When Cu2InAlTe4 (I-4) is calculated with r²SCAN+rVV10, the net spin moment is 0.0 μ_B/atom.